Calculated properties

At the r²SCAN level, Zn2In3(100) surface (P4/mbm) (14.4 Å film) shows a mean distance to the closest neighbouring atom of 2.726 Å, a film thickness t from the outermost nuclear positions of 13.19 Å and a shortest interatomic contact of 2.520 Å.
At the r²SCAN level, CoNiGe(10-10) surface (P-62m) (22.8 Å film) shows a mean distance to the closest neighbouring atom of 2.384 Å, a film thickness t from the outermost nuclear positions of 21.28 Å and a shortest interatomic contact of 2.334 Å.
According to HSE, Lu2ZrO5(110) surface (Cmcm) (7.6 Å film) has a mean distance to the closest neighbouring atom of 2.062 Å, a film thickness t from the outermost nuclear positions of 5.952 Å and a shortest interatomic contact of 2.015 Å.
According to r²SCAN, CoAgAl2(100) surface (I-4m2) (5.5 Å film) has a mean distance to the closest neighbouring atom of 2.512 Å, a film thickness t from the outermost nuclear positions of 4.022 Å and a shortest interatomic contact of 2.366 Å.
According to r²SCAN, Pd2Au2Bi(100) surface (P4/mbm) (7.2 Å film) has a mean distance to the closest neighbouring atom of 2.689 Å, a film thickness t from the outermost nuclear positions of 5.453 Å and a shortest interatomic contact of 2.653 Å.
At the r²SCAN level, Al2B3P4As(11-20) surface (R3m) (5.2 Å film) shows a mean distance to the closest neighbouring atom of 2.043 Å and a film thickness t from the outermost nuclear positions of 4.486 Å.
According to r²SCAN, the (100) surface of CrRh8 (I4/mmm) (8.0 Å film) has a mean distance to the closest neighbouring atom of 2.552 Å, a film thickness t from the outermost nuclear positions of 6.514 Å and a shortest interatomic contact of 2.504 Å.
At the r²SCAN level, the (10-10) surface of LuRe2 (P63/mmc) (13.8 Å film) shows a mean distance to the closest neighbouring atom of 2.718 Å, a film thickness t from the outermost nuclear positions of 12.40 Å and a shortest interatomic contact of 2.494 Å.
According to r²SCAN, Ta3Pd(100) surface (Cmmm) (8.6 Å film) has a mean distance to the closest neighbouring atom of 2.714 Å, a film thickness t from the outermost nuclear positions of 7.060 Å and a shortest interatomic contact of 2.651 Å.
At the GGA-PBEsol level, a (100)-oriented film of Fe2CoPdNi2 (about 11 Å thick (on the ordered crystal's own axes), with Mn for the outermost Ni) shows a mean distance to the closest neighbouring atom of 2.434 Å, a vertical distance between the top and bottom atoms of 10.19 Å and a dNN between a substituted site and the rest of the film of 2.471 Å.
At the r²SCAN level, the (10-10) surface of In2PSb (P-3m1) (3.4 Å film) shows a mean distance to the closest neighbouring atom of 2.794 Å, a film thickness t from the outermost nuclear positions of 4.622 Å and a shortest interatomic contact of 2.520 Å.
At the HSE level, Ba2CdAsBi(110) surface (Cmc21) (4.6 Å film) shows a mean distance to the closest neighbouring atom of 2.865 Å, a film thickness t from the outermost nuclear positions of 4.293 Å and a shortest interatomic contact of 2.596 Å.
At the GGA-PBEsol level, a (10-11)-oriented film of Ti3In2 (about 8 Å thick ({411} on the underlying cubic axes), with Cd for the outermost In) shows a mean distance to the closest neighbouring atom of 2.807 Å, a vertical distance between the top and bottom atoms of 7.016 Å and a dNN between a substituted site and the rest of the film of 2.783 Å.
According to r²SCAN, ordered Hf0.5Zr2.5In2(110) surface (P4/mmm) (4.4 Å film) has a mean distance to the closest neighbouring atom of 3.074 Å, a film thickness t from the outermost nuclear positions of 2.324 Å and a shortest interatomic contact of 2.923 Å.
According to r2SCAN+D3(BJ), an ultrathin sheet of Sn2PtS5Se (Cm) (2 layers) has a mean distance to the closest neighbouring atom of 2.472 Å, a vertical distance between the top and bottom atoms of 8.827 Å and an average spacing between neighboring layers of 5.848 Å.
According to r²SCAN, ordered TiGe0.5Si1.5(110) surface (Pmm2) (6.7 Å film) has a mean distance to the closest neighbouring atom of 2.544 Å, a film thickness t from the outermost nuclear positions of 4.710 Å and a shortest interatomic contact of 2.454 Å.
According to HSE, ScSe2(001) surface (C2/m) (15.7 Å film) has a mean distance to the closest neighbouring atom of 2.537 Å, a film thickness t from the outermost nuclear positions of 13.54 Å and a shortest interatomic contact of 2.362 Å.
According to r²SCAN, IrRhIn2(110) surface (Fm-3m) (6.8 Å film) has a mean distance to the closest neighbouring atom of 2.729 Å, a film thickness t from the outermost nuclear positions of 4.833 Å and a shortest interatomic contact of 2.666 Å.
According to GGA-PBEsol, the (001) surface of Fe4B3 (C2/c) (11.1 Å film) has a mean distance to the closest neighbouring atom of 1.930 Å, a film thickness t from the outermost nuclear positions of 10.10 Å and a shortest interatomic contact of 1.797 Å.
At the GGA-PBEsol level, a (110)-oriented film of Cr3Pd2 (about 8 Å thick, with Ta for the outermost Cr) shows a mean distance to the closest neighbouring atom of 2.400 Å, a vertical distance between the top and bottom atoms of 6.414 Å and a dNN between a substituted site and the rest of the film of 2.468 Å.
According to r²SCAN, La2CuSi2(010) surface (C2/m) (8.4 Å film) has a mean distance to the closest neighbouring atom of 2.620 Å, a film thickness t from the outermost nuclear positions of 6.783 Å and a shortest interatomic contact of 2.307 Å.
At the GGA-PBEsol level, SrBi2O6(10-11) surface (P63/mcm) (6.6 Å film) shows a mean distance to the closest neighbouring atom of 2.085 Å, a film thickness t from the outermost nuclear positions of 6.176 Å and a shortest interatomic contact of 1.950 Å.
According to HSE, the (001) surface of CsAuTe (Pmma) (21.8 Å film) has a mean distance to the closest neighbouring atom of 3.006 Å, a film thickness t from the outermost nuclear positions of 18.89 Å and a shortest interatomic contact of 2.610 Å.
According to r²SCAN, NbMoN(11-20) surface (P3m1) (7.7 Å film) has a mean distance to the closest neighbouring atom of 2.054 Å, a film thickness t from the outermost nuclear positions of 6.263 Å and a shortest interatomic contact of 2.002 Å.
At the r²SCAN level, YCoSn(100) surface (Pnma) (3.6 Å film) shows a mean distance to the closest neighbouring atom of 2.380 Å, a film thickness t from the outermost nuclear positions of 2.427 Å and a shortest interatomic contact of 2.300 Å.
At the r²SCAN level, TiW3N4(100) surface (Imm2) (5.7 Å film) shows a mean distance to the closest neighbouring atom of 2.061 Å, a film thickness t from the outermost nuclear positions of 4.176 Å and a shortest interatomic contact of 2.000 Å.
At the GGA-PBEsol level, CsPrS2(11-20) surface (R-3m) (8.4 Å film) shows a mean distance to the closest neighbouring atom of 2.877 Å, a film thickness t from the outermost nuclear positions of 6.782 Å and a shortest interatomic contact of 2.650 Å.
At the r²SCAN level, the (001) surface of Tl2RuCl2Br4 (C2/m) (11.7 Å film) shows a mean distance to the closest neighbouring atom of 2.621 Å, a film thickness t from the outermost nuclear positions of 9.184 Å and a shortest interatomic contact of 2.277 Å.
According to GGA-PBEsol, V2CS(11-20) surface (R-3m) (6.1 Å film) has a mean distance to the closest neighbouring atom of 2.091 Å, a film thickness t from the outermost nuclear positions of 5.018 Å and a shortest interatomic contact of 1.966 Å.
According to r²SCAN, the (11-20) surface of Cu3Sn (P63/mmc) (5.5 Å film) has a mean distance to the closest neighbouring atom of 2.452 Å, a film thickness t from the outermost nuclear positions of 4.132 Å and a shortest interatomic contact of 2.412 Å.
At the GGA-PBEsol level, a (100) film of CuZn2Al (about 9 Å thick (on the ordered crystal's own axes), with Ga for the outermost Al) shows a mean distance to the closest neighbouring atom of 2.587 Å, a vertical distance between the top and bottom atoms of 6.844 Å and a dNN between a substituted site and the rest of the film of 2.635 Å.
At the HSE level, the (010) surface of MgSnPAs (Cc) (8.5 Å film) shows a mean distance to the closest neighbouring atom of 2.505 Å, a film thickness t from the outermost nuclear positions of 6.979 Å and a shortest interatomic contact of 2.387 Å.